Computed values

GGA-PBE run on Zn2PbAs (space group Pm) finished: formation energy = 0.11 eV atom⁻¹